Calculated properties

Q: What does r2SCAN molecular dynamics give for the recoil ejection of F from the surface of reconstructed amorphous SiO<sub>2</sub> surface with free OH, with 0.7 HF/nm² added (outermost F atom with 1 F-Si bond to the surface, 8.694 eV recoil along the outward surface normal, 1.45 nm² cell, 0 K, single trajectory) (remark: a learned potential made the glass)?
A: The instantaneous restoring force experienced by F at time 5.97 fs is 4.81 eV/Å, the instantaneous restoring force experienced by F at time 13.03 fs is 3.85 eV/Å, the instantaneous restoring force experienced by F at time 21.64 fs is 2.30 eV/Å, the instantaneous restoring force experienced by F at time 30.64 fs is 1.20 eV/Å, the instantaneous restoring force experienced by F at time 42.64 fs is 0.60 eV/Å and the instantaneous restoring force experienced by F at time 54.64 fs is 0.29 eV/Å.

Task: estimate the r2SCAN molecular dynamics result for the recoil ejection of F from the surface of reconstructed amorphous HfO<sub>2</sub> with F (F atom 1.66 Å below the topmost atom, with 2 F-Hf bonds to the surface, 10.02 eV recoil along the outward surface normal, 1.19 nm² cell, 0 K, single trajectory) (remark: a learned potential made the glass).
Answer: instantaneous restoring force experienced by F at time 5.45 fs 3.63 eV/Å, instantaneous restoring force experienced by F at time 11.47 fs 4.25 eV/Å, instantaneous restoring force experienced by F at time 17.28 fs 3.30 eV/Å, instantaneous restoring force experienced by F at time 25.46 fs 2.06 eV/Å, instantaneous restoring force experienced by F at time 34.97 fs 1.24 eV/Å and instantaneous restoring force experienced by F at time 43.86 fs 0.82 eV/Å

Q: What does r2SCAN molecular dynamics give for the recoil ejection of F from the surface of fluorinated α-Al<sub>2</sub>O<sub>3</sub> (0001) with terminal and bridging F coverages of 5.1 and 5.1 nm⁻² (F atom 2.33 Å below the topmost atom, with 3 F-Al bonds to the surface, 14.99 eV recoil along the outward surface normal, 1.37 nm² cell, 0 K, single trajectory)?
A: The instantaneous restoring force experienced by F at time 4.41 fs is 3.09 eV/Å, the instantaneous restoring force experienced by F at time 9.07 fs is 5.77 eV/Å, the instantaneous restoring force experienced by F at time 13.39 fs is 6.99 eV/Å, the instantaneous restoring force experienced by F at time 19.45 fs is 4.62 eV/Å, the instantaneous restoring force experienced by F at time 26.44 fs is 2.97 eV/Å and the instantaneous restoring force experienced by F at time 35.99 fs is 1.88 eV/Å.